Relaxed structures from a DFT study of As on Si's site at the Si core of the Lomer edge dislocation in SiC (F-43m)

They can include metastable forms and reference structures, such as a clean host or a free molecule. Learned potentials proposed many of the starting structures, and made any amorphous part.

The defect in the dipole's cell (AsC280Si279, net moment 0.9 μB), relaxed in r2SCAN:
560
Lattice="15.3561 -15.482 -1.5404 15.3562 15.482 1.5401 0 0 12.3218" pbc="T T T"
Si 15.314 -13.819 0.001
C 13.917 -12.652 0
C 16.97 -12.724 0
Si 15.75 -9.397 0.001
Si 18.83 -9.441 0.001
Si 12.739 -9.321 0
Si 9.729 -9.211 0.001
C 20.433 -8.353 0.001
C 14.277 -8.265 0.001
C 17.315 -8.305 0.001
C 8.187 -8.197 0.001
C 11.27 -8.209 0.001
Si 6.648 -5.168 0.002
Si 9.732 -5.169 0.004
Si 12.741 -5.075 0.001
Si 15.737 -4.991 0.001
Si 18.824 -4.95 0.001
Si 21.966 -4.882 0.001
Si 25.118 -4.881 0
C 8.189 -4.182 0.006
C 5.182 -4.057 0
C 11.197 -4.061 0.002
C 14.167 -3.909 0.001
C 17.217 -3.861 0.001
C 20.34 -3.792 0.001
C 26.747 -3.79 0
C 23.543 -3.692 0
Si 7.047 -1.026 0.025
Si 9.345 -1.034 0.01
Si 4.175 -0.674 0.004
Si 12.207 -0.676 0.003
Si 1.123 -0.582 0.001
Si 15.255 -0.584 0.001
Si 18.355 -0.518 0.001
Si 28.731 -0.516 0
Si 21.548 -0.367 0.001
Si 25.536 -0.366 0
C 15.068 -14.905 1.541
Si 14.075 -11.564 1.541
Si 17.125 -11.63 1.541
C 18.761 -10.561 1.541
C 15.665 -10.489 1.541
C 12.678 -10.375 1.54
Si 8.188 -7.188 1.541
Si 11.275 -7.191 1.541
Si 14.29 -7.197 1.541
Si 17.328 -7.192 1.541
Si 20.436 -7.2 1.541
Si 23.543 -7.204 1.54
C 6.64 -6.178 1.541
C 9.735 -6.18 1.542
C 12.778 -6.12 1.541
C 15.789 -6.084 1.541
C 18.868 -6.076 1.541
C 21.989 -6.036 1.541
Si 8.191 -3.177 1.544
Si 5.248 -3.016 1.543
Si 11.131 -3.018 1.543
Si 14.047 -2.822 1.542
Si 17.099 -2.758 1.541
Si 20.256 -2.666 1.541
Si 26.829 -2.666 1.54
Si 23.54 -2.536 1.541
C 6.773 -2.052 1.542
C 9.606 -2.051 1.541
C 3.931 -1.757 1.54
C 12.448 -1.76 1.541
C 15.468 -1.671 1.541
C 18.562 -1.613 1.541
C 28.528 -1.611 1.54
C 21.772 -1.481 1.541
C 25.316 -1.48 1.541
Si 6.241 1.445 1.545
Si 10.144 1.439 1.543
Si 3.049 1.601 1.542
Si 13.329 1.599 1.54
Si 16.416 1.661 1.541
Si 19.435 1.756 1.541
Si 27.65 1.758 1.541
Si 22.253 2.082 1.541
Si 24.832 2.084 1.541
C 8.185 2.412 1.541
C 4.782 2.656 1.541
C 11.594 2.657 1.539
C 14.761 2.759 1.54
C 17.813 2.83 1.54
C 20.699 3.046 1.541
C 26.387 3.047 1.54
C 23.543 3.32 1.541
Si 6.622 5.949 1.541
Si 9.751 5.947 1.541
Si 12.899 6.04 1.54
Si 15.98 6.084 1.54
Si 18.991 6.16 1.541
Si 22.001 6.271 1.541
C 8.187 7.112 1.54
C 11.297 7.13 1.54
C 14.415 7.178 1.54
C 17.454 7.218 1.54
C 20.46 7.273 1.541
Si 18.994 10.408 1.541
Si 12.907 10.533 1.54
Si 15.996 10.492 1.54
C 14.516 11.622 1.54
C 17.568 11.576 1.54
Si 15.314 -13.819 3.08
C 13.917 -12.652 3.081
C 16.97 -12.724 3.081
Si 15.75 -9.397 3.081
Si 18.83 -9.441 3.081
Si 12.74 -9.321 3.081
Si 9.729 -9.211 3.081
C 20.433 -8.352 3.081
C 14.277 -8.265 3.081
C 17.315 -8.305 3.081
C 8.187 -8.197 3.081
C 11.271 -8.21 3.081
Si 6.649 -5.164 3.081
Si 9.729 -5.165 3.081
Si 12.74 -5.073 3.081
Si 15.737 -4.99 3.081
Si 18.823 -4.95 3.081
Si 21.966 -4.881 3.081
Si 25.118 -4.881 3.081
C 8.189 -4.18 3.08
C 5.179 -4.059 3.081
C 11.198 -4.061 3.081
C 14.166 -3.908 3.081
C 17.217 -3.861 3.081
C 20.34 -3.792 3.081
C 26.747 -3.79 3.08
C 23.543 -3.692 3.081
Si 7.042 -1.035 3.08
Si 9.342 -1.037 3.08
Si 4.177 -0.674 3.081
Si 12.204 -0.676 3.081
Si 1.124 -0.582 3.081
Si 15.254 -0.584 3.081
Si 18.355 -0.518 3.081
Si 28.732 -0.516 3.081
Si 21.548 -0.367 3.081
Si 25.536 -0.366 3.081
C 5.9 0.378 3.081
C 10.48 0.377 3.08
C 2.8 0.516 3.081
C 13.578 0.516 3.08
C 16.664 0.576 3.08
C 19.759 0.673 3.081
C 27.328 0.674 3.081
C 22.724 1.066 3.081
C 24.362 1.068 3.081
Si 8.187 3.586 3.08
Si 4.909 3.767 3.081
Si 11.466 3.766 3.079
Si 14.606 3.851 3.08
Si 17.654 3.916 3.08
Si 20.606 4.096 3.081
Si 26.479 4.098 3.081
Si 23.542 4.284 3.081
C 6.596 4.785 3.081
C 9.777 4.784 3.08
C 12.969 4.923 3.079
C 16.065 4.994 3.08
C 19.052 5.107 3.081
C 22.012 5.267 3.081
C 25.073 5.267 3.081
Si 11.293 8.281 3.08
Si 14.403 8.289 3.08
Si 17.441 8.285 3.08
Si 20.457 8.292 3.081
C 9.742 9.447 3.081
C 12.863 9.408 3.08
C 15.943 9.4 3.08
C 18.954 9.365 3.08
Si 14.633 12.724 3.081
Si 17.688 12.661 3.081
C 16.267 13.813 3.081
C 15.068 -14.905 4.621
Si 14.075 -11.564 4.621
Si 17.124 -11.629 4.62
C 18.761 -10.56 4.622
C 15.665 -10.489 4.621
C 12.677 -10.375 4.621
Si 8.188 -7.188 4.62
Si 11.275 -7.191 4.62
Si 14.29 -7.197 4.621
Si 17.328 -7.192 4.621
Si 20.436 -7.2 4.621
Si 23.542 -7.204 4.621
C 6.64 -6.178 4.62
C 9.735 -6.18 4.619
C 12.778 -6.12 4.621
C 15.789 -6.084 4.621
C 18.868 -6.076 4.622
C 21.988 -6.036 4.621
Si 8.191 -3.177 4.617
Si 5.249 -3.016 4.619
Si 11.131 -3.018 4.619
Si 14.047 -2.822 4.621
Si 17.099 -2.758 4.622
Si 20.256 -2.666 4.622
Si 26.829 -2.666 4.621
Si 23.54 -2.536 4.621
C 6.773 -2.052 4.618
C 9.606 -2.051 4.62
C 3.931 -1.757 4.621
C 12.448 -1.76 4.62
C 15.468 -1.671 4.621
C 18.562 -1.613 4.622
C 28.528 -1.611 4.621
C 21.772 -1.481 4.622
C 25.316 -1.48 4.621
Si 6.241 1.445 4.616
Si 10.143 1.439 4.617
Si 3.049 1.601 4.62
Si 13.329 1.599 4.619
Si 16.416 1.661 4.621
Si 19.435 1.756 4.621
Si 27.65 1.758 4.621
Si 22.253 2.082 4.621
Si 24.832 2.084 4.621
C 8.185 2.412 4.62
C 4.782 2.656 4.622
C 11.594 2.657 4.619
C 14.761 2.759 4.62
C 17.813 2.83 4.62
C 20.699 3.046 4.621
C 26.387 3.047 4.621
C 23.543 3.32 4.621
Si 6.622 5.949 4.62
Si 9.751 5.947 4.62
Si 12.9 6.04 4.62
Si 15.98 6.084 4.62
Si 18.991 6.16 4.621
Si 22 6.271 4.621
C 8.187 7.112 4.621
C 11.297 7.13 4.62
C 14.415 7.178 4.62
C 17.454 7.218 4.621
C 20.46 7.273 4.621
Si 18.994 10.409 4.621
Si 12.907 10.533 4.62
Si 15.996 10.492 4.621
C 14.516 11.623 4.621
C 17.567 11.576 4.621
Si 7.047 -1.026 6.136
Si 15.313 -13.819 6.161
C 13.917 -12.651 6.161
C 16.969 -12.723 6.161
Si 15.75 -9.397 6.161
Si 18.83 -9.44 6.161
Si 12.739 -9.321 6.161
Si 9.729 -9.211 6.161
C 20.433 -8.353 6.161
C 14.277 -8.265 6.161
C 17.315 -8.305 6.162
C 8.187 -8.197 6.161
C 11.27 -8.209 6.161
Si 6.648 -5.168 6.159
Si 9.732 -5.17 6.158
Si 12.741 -5.075 6.161
Si 15.737 -4.991 6.161
Si 18.824 -4.95 6.162
Si 21.966 -4.882 6.162
Si 25.118 -4.881 6.161
C 8.189 -4.182 6.155
C 5.182 -4.057 6.161
C 11.197 -4.061 6.159
C 14.167 -3.909 6.161
C 17.217 -3.861 6.162
C 20.34 -3.792 6.162
C 26.747 -3.79 6.161
C 23.543 -3.693 6.161
Si 9.345 -1.034 6.15
Si 4.175 -0.674 6.158
Si 12.207 -0.676 6.158
Si 1.123 -0.582 6.16
Si 15.254 -0.584 6.161
Si 18.355 -0.518 6.162
Si 28.731 -0.516 6.161
Si 21.548 -0.367 6.162
Si 25.536 -0.366 6.161
C 5.901 0.38 6.162
C 10.48 0.377 6.16
C 2.8 0.516 6.162
C 13.578 0.516 6.16
C 16.664 0.577 6.161
C 19.759 0.673 6.161
C 27.328 0.674 6.161
C 22.724 1.067 6.162
C 24.362 1.068 6.161
Si 8.186 3.588 6.156
Si 4.908 3.769 6.159
Si 11.465 3.766 6.159
Si 14.605 3.852 6.16
Si 17.654 3.916 6.161
Si 20.606 4.096 6.161
Si 26.479 4.098 6.161
Si 23.542 4.284 6.161
C 6.596 4.785 6.161
C 9.776 4.784 6.16
C 12.968 4.922 6.16
C 16.065 4.994 6.16
C 19.052 5.107 6.161
C 22.012 5.267 6.161
C 25.073 5.268 6.161
Si 11.293 8.28 6.16
Si 14.402 8.289 6.161
Si 17.441 8.285 6.161
Si 20.457 8.292 6.161
C 9.742 9.447 6.161
C 12.862 9.408 6.161
C 15.943 9.4 6.161
C 18.954 9.364 6.161
Si 14.633 12.724 6.161
Si 17.688 12.661 6.16
C 16.267 13.812 6.161
C 15.066 -14.904 7.702
Si 14.075 -11.564 7.702
Si 17.124 -11.629 7.702
C 18.761 -10.56 7.702
C 15.665 -10.489 7.702
C 12.677 -10.375 7.701
Si 8.188 -7.189 7.701
Si 11.275 -7.191 7.701
Si 14.291 -7.197 7.702
Si 17.328 -7.192 7.702
Si 20.436 -7.2 7.702
Si 23.542 -7.204 7.701
C 6.641 -6.178 7.701
C 9.734 -6.179 7.7
C 12.778 -6.12 7.701
C 15.789 -6.084 7.702
C 18.868 -6.076 7.702
C 21.988 -6.036 7.702
Si 8.203 -3.202 7.693
Si 5.235 -3.026 7.701
Si 11.137 -3.026 7.697
Si 14.05 -2.826 7.701
Si 17.1 -2.759 7.702
Si 20.256 -2.666 7.702
Si 26.828 -2.666 7.701
Si 23.54 -2.536 7.702
C 6.779 -2.068 7.677
C 9.602 -2.053 7.697
C 3.932 -1.757 7.702
C 12.448 -1.762 7.699
C 15.468 -1.671 7.701
C 18.562 -1.613 7.702
C 28.528 -1.611 7.701
C 21.772 -1.481 7.702
C 25.315 -1.48 7.701
Si 10.14 1.442 7.692
Si 6.243 1.465 7.68
Si 3.045 1.601 7.699
Si 13.327 1.6 7.698
Si 16.415 1.661 7.701
Si 19.435 1.756 7.702
Si 27.649 1.758 7.701
Si 22.252 2.082 7.702
Si 24.832 2.083 7.701
C 8.18 2.412 7.699
C 4.78 2.658 7.703
C 11.591 2.656 7.7
C 14.76 2.759 7.7
C 17.813 2.83 7.701
C 20.699 3.046 7.702
C 26.386 3.047 7.701
C 23.542 3.32 7.702
Si 6.622 5.95 7.701
Si 9.75 5.947 7.7
Si 12.899 6.04 7.7
Si 15.98 6.084 7.701
Si 18.99 6.16 7.701
Si 22 6.27 7.701
C 8.187 7.112 7.701
C 11.297 7.13 7.701
C 14.415 7.178 7.701
C 17.453 7.218 7.701
C 20.46 7.273 7.701
Si 18.994 10.408 7.701
Si 12.906 10.533 7.701
Si 15.995 10.492 7.701
C 14.515 11.622 7.701
C 17.568 11.576 7.701
Si 15.313 -13.819 9.242
C 13.917 -12.651 9.242
C 16.969 -12.723 9.242
Si 15.75 -9.397 9.242
Si 18.83 -9.44 9.242
Si 12.739 -9.321 9.242
Si 9.729 -9.211 9.242
C 20.433 -8.353 9.242
C 14.277 -8.265 9.242
C 17.315 -8.305 9.242
C 8.187 -8.197 9.242
C 11.27 -8.209 9.242
Si 6.647 -5.171 9.242
Si 9.732 -5.171 9.242
Si 12.741 -5.075 9.242
Si 15.738 -4.991 9.242
Si 18.824 -4.95 9.242
Si 21.966 -4.882 9.242
Si 25.118 -4.881 9.241
C 8.188 -4.181 9.242
C 5.18 -4.059 9.242
C 11.197 -4.06 9.241
C 14.167 -3.908 9.242
C 17.217 -3.861 9.242
C 20.34 -3.792 9.242
C 26.747 -3.79 9.241
C 23.543 -3.693 9.242
Si 9.44 -1.082 9.241
As 7.096 -1.013 9.241
Si 4.147 -0.683 9.242
Si 12.226 -0.687 9.242
Si 1.117 -0.583 9.242
Si 15.258 -0.586 9.242
Si 18.356 -0.519 9.242
Si 28.73 -0.516 9.241
Si 21.548 -0.368 9.242
Si 25.536 -0.366 9.242
C 5.873 0.404 9.242
C 10.463 0.385 9.241
C 2.794 0.521 9.242
C 13.578 0.519 9.241
C 16.664 0.577 9.241
C 19.759 0.673 9.242
C 27.327 0.674 9.242
C 22.724 1.067 9.242
C 24.362 1.068 9.242
Si 8.184 3.589 9.241
Si 4.909 3.771 9.242
Si 11.464 3.766 9.24
Si 14.605 3.851 9.241
Si 17.654 3.916 9.241
Si 20.606 4.096 9.242
Si 26.478 4.098 9.242
Si 23.542 4.284 9.242
C 6.595 4.785 9.242
C 9.774 4.783 9.241
C 12.967 4.922 9.24
C 16.064 4.993 9.241
C 19.052 5.107 9.242
C 22.012 5.268 9.242
C 25.073 5.268 9.242
Si 11.293 8.28 9.241
Si 14.402 8.289 9.241
Si 17.441 8.284 9.241
Si 20.456 8.291 9.241
C 9.742 9.447 9.241
C 12.862 9.408 9.241
C 15.942 9.4 9.241
C 18.954 9.364 9.241
Si 14.631 12.723 9.241
Si 17.683 12.658 9.241
C 16.267 13.813 9.241
C 15.068 -14.905 10.782
Si 14.075 -11.564 10.782
Si 17.124 -11.629 10.783
C 18.761 -10.56 10.782
C 15.665 -10.489 10.782
C 12.677 -10.375 10.782
Si 8.188 -7.189 10.782
Si 11.276 -7.191 10.782
Si 14.291 -7.197 10.782
Si 17.328 -7.192 10.783
Si 20.436 -7.2 10.783
Si 23.542 -7.204 10.782
C 6.641 -6.178 10.782
C 9.734 -6.179 10.783
C 12.778 -6.12 10.782
C 15.789 -6.084 10.783
C 18.868 -6.076 10.783
C 21.988 -6.036 10.782
Si 8.203 -3.202 10.79
Si 5.235 -3.026 10.782
Si 11.137 -3.026 10.786
Si 14.05 -2.826 10.784
Si 17.1 -2.759 10.783
Si 20.256 -2.666 10.783
Si 26.829 -2.666 10.782
Si 23.54 -2.536 10.782
C 6.779 -2.068 10.806
C 9.602 -2.053 10.785
C 3.932 -1.757 10.782
C 12.448 -1.762 10.784
C 15.468 -1.672 10.782
C 18.562 -1.613 10.782
C 28.528 -1.611 10.782
C 21.772 -1.481 10.782
C 25.316 -1.48 10.782
Si 10.139 1.442 10.79
Si 6.243 1.464 10.803
Si 3.045 1.601 10.785
Si 13.327 1.6 10.783
Si 16.415 1.661 10.782
Si 19.435 1.756 10.782
Si 27.649 1.758 10.782
Si 22.252 2.082 10.782
Si 24.832 2.083 10.782
C 8.181 2.412 10.783
C 4.78 2.658 10.781
C 11.591 2.656 10.78
C 14.76 2.759 10.781
C 17.813 2.83 10.781
C 20.699 3.047 10.782
C 26.386 3.047 10.782
C 23.542 3.32 10.782
Si 6.622 5.95 10.783
Si 9.75 5.947 10.782
Si 12.899 6.04 10.781
Si 15.98 6.084 10.781
Si 18.99 6.159 10.782
Si 22.001 6.27 10.782
C 8.187 7.112 10.782
C 11.297 7.13 10.781
C 14.415 7.178 10.781
C 17.453 7.218 10.782
C 20.46 7.273 10.782
Si 18.991 10.406 10.782
Si 12.906 10.532 10.781
Si 15.994 10.491 10.782
C 14.515 11.622 10.782
C 17.567 11.575 10.782
C 5.901 0.38 12.322
C 10.481 0.377 12.322
C 2.8 0.516 12.323
C 13.578 0.516 12.321
C 16.664 0.576 12.322
C 19.759 0.673 12.322
C 27.328 0.674 12.322
C 22.724 1.067 12.322
C 24.362 1.068 12.322
Si 8.186 3.588 12.326
Si 4.908 3.769 12.326
Si 11.466 3.766 12.322
Si 14.605 3.852 12.322
Si 17.654 3.916 12.322
Si 20.606 4.096 12.322
Si 26.479 4.098 12.322
Si 23.542 4.284 12.322
C 6.596 4.785 12.323
C 9.776 4.784 12.321
C 12.968 4.922 12.321
C 16.065 4.994 12.321
C 19.052 5.107 12.322
C 22.012 5.268 12.322
C 25.073 5.268 12.322
Si 11.293 8.28 12.322
Si 14.402 8.289 12.321
Si 17.441 8.284 12.322
Si 20.456 8.291 12.322
C 9.742 9.447 12.322
C 12.862 9.408 12.322
C 15.943 9.4 12.322
C 18.954 9.364 12.322
Si 14.631 12.723 12.322
Si 17.683 12.658 12.322
C 16.267 13.813 12.322
